DFT results

PBEsol+DMFT gives KCrC4H4O10 (space group C2/m) a maximum PM-phase persistent d-shell moment of 2.950 μ_B and an instantaneous d-shell moment (maximum over sites) of 3.087 μ_B.
OFR2 gives the point defect Cd_In (site 2 of 2) in Ga2In3N5 (space group I-4m2) (1 in 15) (remark: doubtful: it includes the strain energy of another functional's geometry) a substitutional energy of 2.14 eV.
DFT-PBEsol predicts that the (010) Al2Sn4Sr3 surface (space group C2/m) (9.1 Å film) has a WF of 3.49 eV.
SCAN+rVV10 gives the point defect H_i[0] in LiLuTe2 (space group P-3m1) (36-atom cell, from the pure elements) (remark: doubtful: it includes the strain energy of another functional's geometry) a ΔEf of 1.42 eV.
vdW-DF3-opt1 predicts that TaNbC (space group Pmc21) has a ΔEf of -0.61 eV/atom.
HISS gives the (001) AlGaP2 surface (space group P2/m) (19.4 Å film) a valence band maximum below the vacuum level of 5.35 eV.
DFT-r2SCAN gives the point defect Pt_Rh in AlIrRhZn (space group F-43m) (1 in 8) a N(E) within ~0.4 eV of EF of 0.247 states/eV per atom.
WC gives the (100) InLa2Ni2 surface (space group P4/mbm) (7.5 Å film) a WF of 2.00 eV.